crystal & case & functional & shortest Cl_ads–Hf_surf bond distance [Å] & shortest W_ads–O_surf bond distance [Å] & largest-magnitude change in W-Cl bond length on adsorption (signed) [Å] \\
\hline
WCl$_5$ adsorbed on the clean m-HfO$_2$($\bar{1}$11) surface & coverage 0.76 × 10¹⁴ cm⁻², molecular state & r²SCAN+rVV10 & 2.65 & 1.82 & 0.282 \\